First-principles data

Task: estimate the PET-OMAD-S (machine-learned potential) result for the Cs_Ba defect in orthorhombic barium titanate (+1% (001) epitaxial strain, dopant fraction 1/6).
Answer: energy of substitution 4.29 eV

Task: estimate the PBE+D3 result for monoclinic SnZn₂SiN₄ [Pc, #7].
Answer: hole effective mass mh* harmonically averaged over directions 0.914 mₑ

Task: estimate the DFT (LDA) result for the (0 0 1) surface of tetragonal ZrTiO₄ (zirconium titanate) [I4₁/a, #88] (10.4-Å-thick slab).
Answer: E_vac − E_CBM 4.37 eV

Task: estimate the DFT-PBEsol result for a neutral Si vacancy in ZrSiS [P4/nmm] (24-atom cell).
Answer: computed ε(lowest unoccupied) − ε(highest occupied) 0.000 eV

Q: What does DFT-r2SCAN give for a neutral Si-on-Ge antisite in SnSi3Ge4 [P-43m] (32-atom cell, from the pure elements)?
A: The ΔEf is 0.05 eV.

Q: What does AM05 give for the (010) surface of VMoH [Cm] (4.7 Å film)?
A: The work function is 3.43 eV.

Task: estimate the DFT-PBE result for K8LiAlP4 [C2/m].
Answer: E_f -0.35 eV per atom

Task: estimate the DFT-PBE result for monoclinic MoW₂Ge₂Si₄ [Cm, #8].
Answer: density of states within about 0.4 eV of the Fermi energy 0.178 states/eV per atom

Task: estimate the DFT (LDA) result for Pb substituting for In in InS [P63/mmc] (1 in 16) (remark: doubtful: it includes the strain energy of another functional's geometry).
Answer: energy of substitution 1.49 eV

Q: What does revPBE give for tetragonal HfO₂ (hafnium oxide) [P4₂/nmc, #137] (remark: doubtful: it includes the strain energy of another functional's geometry)?
A: The E_f is -3.30 eV per atom.
Measurements on HfO2 (phase not stated) find a formation enthalpy of -271.5 kcal/mol (298 K).

Q: What does HSE06@PBE give for the (112̄0) surface of rhombohedral LuRbSe₂ [R3̄m, #166] (4.2-Å-thick slab)?
A: The E_vac − E_CBM is 2.24 eV.

Q: What does DFT-PBEsol give for the (100) surface of D023 ZrAl3 [I4/mmm] (4.0 Å film)?
A: The work function is 3.99 eV.
Experimentally, ZrAl3 (phase not stated) has a work function of 3.31 eV (1400 K, approximate).

Q: What does SevenNet-0 (machine-learned potential) give for the Liᵢ⁰ defect in rhombohedral ZnMg₄O₅ [R3̄m, #166] (vs. pure elements, 40 atoms/cell)?
A: The ΔEf is 2.75 eV.

Task: estimate the DFT-PBE result for the (1 1 0) surface of tetragonal AlInSc₃N₅ [I4mm, #107] (6.7-Å-thick slab).
Answer: E_vac − E_CBM 2.89 eV

Task: estimate the RPBE result for BaSrTiSnO6 [F-43m] (remark: doubtful).
Answer: hole effective mass mh* harmonically averaged over directions 1.129 mₑ

Task: estimate the DFT-PBEsol result for the (0 1 0) surface of orthorhombic NbTaAsP [Imm2, #44] (5.1-Å-thick slab).
Answer: density of states within about 0.2 eV of the Fermi energy 0.952 states/eV per atom